{"formula": "BaEuMgAs2", "sg": "Cmc2_1", "xc": "r2SCAN+rVV10", "formation energy [eV per atom]": -1.31}